Calculated properties

[DFT (r2SCAN)] Cu6PS5Br [No. 161]: mean electron effective mass = 0.59 electron masses
[DFT (r2SCAN)] rubidium neodymium tetraphosphate (RbNdP4O12) [No. 15]: mean electron effective mass = 0.53 electron masses
[r2SCAN+rVV10] C9H10Br2O [No. 2]: bulk over shear modulus = 2.35, longitudinal sound speed = 3.18 km/s, transverse sound speed = 1.66 km/s, mean sound speed = 1.85 km/s, Debye temperature = 250 K, minimum lattice thermal conductivity = 0.74 W/(m K)
[r2SCAN+rVV10 shifted to the HSE06 gap] Na3Ti2VTe6 [No. 12]: refractive index at long wavelengths = 3.54, electronic permittivity = 12.5, refractive index at 589 nm = 3.11, birefringence at long wavelengths = 1.113, birefringence at 589 nm = 0.313, onset of direct absorption at 1 per μm = 0.68 eV
[DFT (r2SCAN)] Ca6Ag2Au [No. 71]: states at Fermi level with spin-orbit coupling = 0.77 per eV per atom
[r2SCAN+U+rVV10] TlVSbCl6 [No. 149]: formation energy = -1.2 eV per atom
[r2SCAN+rVV10 shifted to the HSE06 gap] C4H6O4 [No. 14]: refractive index at 589 nm (at 46° from a) = 1.54, refractive index at 589 nm (at 41° from c) = 1.64, refractive index at 589 nm (along b) = 1.66
[DFT (r2SCAN)] Nb5ZnSn3 [No. 193]: permittivity at 633 nm (ε1) = 1.1, permittivity at 633 nm (ε2) = 18